At the r²SCAN level, Ti6PtSn2 in P-62m shows a lattice constant a of 7.552 Å and a lattice constant c of 3.301 Å.
At the r2SCAN+SOC level, a (010)-oriented surface of CaGa4 in C2/m (9.1 Å film) (remark: doubtful: it includes the strain energy of another functional's geometry) shows a surface energy of 0.95 J/m².
At the MACE-MPA-0+D3(BJ) (machine-learned potential) level, Cr substituting for Zn in ZnTe in P6422 (1 in 12) shows a substitution energy of 1.02 eV.
At the r²SCAN level, Fe substituting for Ni in CoNiCuAl3 in P4mm (1 in 4) shows a substitution energy of 0.90 eV.
At the r²SCAN level, YNi4SnAl2 in C2/m shows a density of states within about 0.4 eV of the Fermi level of 0.624 states/eV per atom.
At the HSE level, a (11-20)-oriented surface of TaW2MoP4 in P-6m2 (6.5 Å film) (remark: doubtful: it includes the strain energy of another functional's geometry) shows a surface energy of 2.71 J/m².
According to revTPSS, the neutral Cs self-interstitial in Cs2MgCrH6 in P-3m1 (30-atom cell) has a net spin moment of the cell of 5.008 μB and a largest spin moment on one atom of 1.720 μB.
At the OFR2 level, a neutral Nb-on-Au antisite defect in NbAu2 in I4/mmm (27-atom cell) shows a density of states within about 0.4 eV of the Fermi level of 0.681 states/eV per atom.
At the rMS-RPBEl level, a neutral Cr-on-Mn antisite defect in Cr3MnGa2 in P4mm (24-atom cell, from the pure elements) (remark: doubtful: it includes the strain energy of another functional's geometry) shows a formation energy of 0.05 eV.
At the HISS level, a (100)-oriented surface of La5GaSe4 in I4/m (9.6 Å film) shows a density of states within about 0.2 eV of the Fermi level of 0.389 states/eV per atom.
According to r²SCAN, a (010)-oriented surface of Hf2Nb2CN2 in Imm2 (11.1 Å film) has a density of states within about 0.2 eV of the Fermi level of 0.370 states/eV per atom.
At the GGA-PBEsol level, Si-site Ag in stannite Cu2HgSiTe4 (1 in 5) shows a substitution energy of 0.72 eV.
At the optB88-vdW level, a (11-20)-oriented surface of Ni2CuAl4 in R-3m (4.1 Å film) (remark: doubtful: it includes the strain energy of another functional's geometry) shows a surface energy of 1.59 J/m².
According to MACE-MPA-0 (machine-learned potential), PdAg4Sn in C2/m has a lowest optical phonon at the zone centre (negative if imaginary) of 61.67 cm⁻¹.
At the GGA-PBEsol level, a (100)-oriented surface of TaW6 in I4/mmm (6.3 Å film) shows a density of states within about 0.2 eV of the Fermi level of 0.975 states/eV per atom.
According to GGA-PBEsol, a neutral vacancy on the Ge sublattice in SrMgGaGe2 in I-4m2 (25-atom cell) has a density of states within about 0.4 eV of the Fermi level of 0.293 states/eV per atom.
At the r²SCAN level, cesium tribromide in R-3m shows a volume of 38.2 Å³ per atom.
At the DFT-LDA level, a (001) surface slab of Pd2Ni (about 12 Å thick ({110} on the underlying cubic axes), with Rh for the outermost Pd) shows a work function of 4.67 eV.
According to r²SCAN, a (100) surface slab of AgCu7 (about 7 Å thick) has a calculated band gap of 0.00 eV.
At the r²SCAN level, a neutral Pd-on-Au antisite defect in Pd6AuZn in P4/mmm (32-atom cell, from the pure elements) shows a formation energy of 0.16 eV.
At the r²SCAN level, Ge substituting for Si (site 2 of 5) in SnSi5C6 in Cm (1 in 15) shows a lattice constant a of 11.75 Å, a lattice constant b of 3.158 Å, a lattice constant c of 7.575 Å, a mean distance from the doped site to its 4 nearest neighbours of 2.002 Å and a change in volume per atom of 0.740 %.
According to N12-SX, a (11-20)-oriented surface of CaAg2S2 in P-3m1 (10.3 Å film) has an electron affinity of 3.17 eV.
According to r²SCAN, a (001)-oriented surface of TaV2N in C2/m (11.3 Å film) (remark: doubtful) has a surface energy of 3.47 J/m².
At the r²SCAN level, the (010) surface of SrMg5In2 in Immm (8.7 Å film) shows a surface energy of 0.64 J/m².